First-principles data

Task: estimate the HSE06 result for Ba2HfS4 (I4/mmm).
Answer: Nv*K* for holes (HSE06) 3.2, smallest principal hole effective mass (HSE06) 0.55 m0, largest eigenvalue of the HSE06 hole effective mass tensor 1.60 m0, min[E_VB1(k) − E_VB2(k)] for the top two valence bands near the VBM (HSE06) 0.02 eV, assured HSE06 complexity factor for holes 3.1 and assured HSE06 hole DOS effective mass 2.06 m0

Q: What does an optimally tuned hybrid (PBE-based) give for antifluorite Mg2Ge (Fm-3m)?
A: The tuned short-range Fock exchange fraction α is 20.5 % and the spread of the WF selected for tuning is 4.48 Å².

Q: What does r²SCAN's bands fitted to HSE06's (with spin-orbit coupling) give for AgMg2GaS4 (No. 121)?
A: The band-gap energy of the bands employed, from HSE06 with spin-orbit coupling (SOC) is 3.30 eV.

Q: What does r2SCAN give for calcium magnesium oxide (CaMgO2) (No. 166)?
A: The static k value is 13.

Q: What does r2SCAN give for Cr3Mn8Si8 (No. 62)?
A: The magnetic moment is 0.0 μB per atom.

Task: estimate the r2SCAN result for BeCdGe2P4 (I-4).
Answer: density 4.08 g/cm^3, formation energy ΔEcp relative to the most competing phases 42 meV/atom and cohesive energy per atom 3.49 eV atom⁻¹

Task: estimate the r2SCAN result for Na2Ga2Ge (Cmcm).
Answer: volume per atom 23 Å³ per atom

Q: What does r²SCAN+rVV10 give for the (001) surface of Tl2Cu2SnTe4 (Ibam)?
A: The surface formation energy is 0.4 J m⁻².

Q: What does r2SCAN give for a (010)-oriented CsCuSe2 surface (No. 47)?
A: The electron work function is 1.5 eV.

Q: What does vdW-DF-cx give for Nd2N (No. 166) (remark: 4f moments left out)?
A: The maximum atomic magnetic moment μ_max is 0.07 μB, the μ_0M_s is 0.12 T and the magnitude of the spin polarization at the Fermi level is 15 %.

Q: What does r²SCAN+rVV10, with independent particles give for TcAl3 (Immm) (gap: HSE06, wavelength: 365, period: 100, width: 30, height: 200)?
A: The film n at 365 nm is 3.75 and the k (film, λ = 365 nm) is 2.60.

Q: What does r2SCAN give for Nb3Se2 (I4/mmm)?
A: The resistivity ρ at 300 K is 28 micro-ohm cm.